Computed values

NaNbO$_3$ in R3c, cadmium atom occupying a sodium lattice site (CdNa), sublattice concentration 1/8 / GGA-PBE (remark: doubtful: it includes the strain energy of another functional's geometry) / substitutional energy: 2.8 eV
Heusler FeCo$_2$Ge in Fm-3m, gold atom occupying a cobalt lattice site (AuCo), sublattice concentration 1/16 / SCAN (remark: doubtful: it includes the strain energy of another functional's geometry) / substitutional energy: 2.1 eV
WMoGe$_2$Si$_2$ in Cmmm, aluminum atom occupying a germanium lattice site (AlGe), sublattice concentration 1/12 / r²SCAN / substitutional energy: -0.7 eV
B2 RuSi, germanium atom occupying a silicon lattice site (GeSi), sublattice concentration 1/16 / PW91 (remark: doubtful: it includes the strain energy of another functional's geometry) / substitutional energy: 0.8 eV
Sc$_5$InN$_6$ in C2/m, sulfur atom occupying a nitrogen lattice site (SN) (next to 1 In and 5 Sc), sublattice concentration 1/12 / r²SCAN (remark: doubtful: it includes the strain energy of another functional's geometry) / substitutional energy: 1.4 eV
GeSi5C5Sn in P3m1, In substituting for Si (site 1 of 5), 1 in 15 / PET-OMat-S (machine-learned potential) / substitutional energy: 1.6 eV
hexagonal CdTe, arsenic atom occupying a tellurium lattice site (AsTe), sublattice concentration 1/18 / r²SCAN (remark: doubtful: it includes the strain energy of another functional's geometry) / substitutional energy: 1.6 eV
Li$_4$CoCuIn$_2$ in R3m, nickel atom occupying a lithium lattice site (NiLi) (next to 1 Co, 3 Cu and 4 Li), sublattice concentration 1/16 / GGA-PBEsol / substitutional energy: 0.3 eV
YNi5 in P6/mmm, Hf substituting for Y, 1 in 6 / GGA-PBEsol / substitutional energy: 0.1 eV
MAX-phase Ti$_2$AlN, indium atom occupying an aluminum lattice site (InAl), sublattice concentration 1/8 / PET-OMAD-S (machine-learned potential) / substitutional energy: 0.4 eV
In$_2$Al$_2$N$_3$P in Cm, sulfur atom occupying a nitrogen lattice site (SN) (next to 2 Al), sublattice concentration 1/12 / MACE-MPA-0 (machine-learned potential) / substitutional energy: 0.4 eV
Ti$_3$NbCN$_3$ in R3m, bismuth atom occupying a titanium lattice site (BiTi) (site 1 of 3), sublattice concentration 1/12 / r²SCAN (remark: doubtful: it includes the strain energy of another functional's geometry) / substitutional energy: 9.2 eV
Li$_4$MgHg$_2$Ge in R3m, lead atom occupying a mercury lattice site (PbHg) (8-fold site), sublattice concentration 1/8 / r²SCAN (remark: doubtful: it includes the strain energy of another functional's geometry) / substitutional energy: 0.2 eV
Ga$_2$Al$_2$AsSb$_3$ in R3m, silicon atom occupying an aluminum lattice site (SiAl) (site 1 of 2), sublattice concentration 1/8 / DFT-LDA (remark: doubtful: it includes the strain energy of another functional's geometry) / substitutional energy: 1.4 eV
ordered W$_{0.5}$Mo$_{0.5}$S$_2$ in P-6m2, indium atom occupying a molybdenum lattice site (InMo), sublattice concentration 1/4 / rev-vdW-DF2 / substitutional energy: 5.6 eV
ordered SnS$_{1.5}$Se$_{0.5}$ in P3m1, arsenic atom occupying a selenium lattice site (AsSe), sublattice concentration 1/4 / DFT-LDA / substitutional energy: 1.5 eV
HfNbAlC in P-3m1, phosphorus atom occupying a carbon lattice site (PC) (next to 6 Nb), sublattice concentration 1/8 / GGA-PBEsol (remark: doubtful: it includes the strain energy of another functional's geometry) / substitutional energy: 0.9 eV
rock-salt HfN in Fm-3m, S substituting for N, 1 in 16 / PET-MAD-S 1.6 (machine-learned potential) / substitutional energy: 2.6 eV
Ni in Fm-3m, Cu substituting for Ni, 1 in 27 / GGA-PBE / substitutional energy: 0.2 eV
A15 V3Si in Pm-3n, Hf substituting for V, 1 in 24 / optB88-vdW (remark: doubtful: it includes the strain energy of another functional's geometry) / substitutional energy: 0.9 eV
ordered W$_{0.25}$Mo$_{0.75}$N in P-3m1, niobium atom occupying a tungsten lattice site (NbW), sublattice concentration 1/4 / PET-MAD-S 1.6 (machine-learned potential) / substitutional energy: -1.9 eV
pyrite-type CuS$_2$, selenium atom occupying a sulfur lattice site (SeS), sublattice concentration 1/16 / AM05 (remark: doubtful: it includes the strain energy of another functional's geometry) / substitutional energy: 0.1 eV
ordered ZrS$_{1.5}$Se$_{0.5}$ in P3m1, chlorine atom occupying a sulfur lattice site (ClS) (site 1 of 3), sublattice concentration 1/12 / PET-OMat-S+D3(BJ) (machine-learned potential) / substitutional energy: -0.6 eV
CaSnF$_6$ in R-3, gallium atom occupying a tin lattice site (GaSn), sublattice concentration 1/4 / GGA-PBE (remark: doubtful) / substitutional energy: 3.0 eV